According to harmonic transition-state theory on rev-vdW-DF2, the reaction Ni(tmeda)Cl* → Ni(tmeda)* + Cl* on Al/Ni-terminated NiAl(110) (tmeda: tetramethylethylenediamine) (remark: this method missed its lab check on barriers; no saddle, as the path falls straight to the products) has a log10 of the forward rate constant in s⁻¹ (200 °C) of 11.1, a log10 of the forward rate constant in s⁻¹ (300 °C) of 11.3, a log10 of the forward rate constant in s⁻¹ (400 °C) of 11.6 and a log10 of the backward rate constant in s⁻¹ (300 °C, per site at unit coverages) of 11.2.

At the CCSD(T)//ωB97X-D3(BJ) level, electron-impact polar dissociation of SiBr gas to Br⁻ + Si⁺ (remark: not checked against measurements) shows a thermochemical threshold energy at 0 K of 8.52 eV.